First-principles data

r²SCAN run on In6GaP7 [R3m] finished: ΔE_f = -0.38 eV atom⁻¹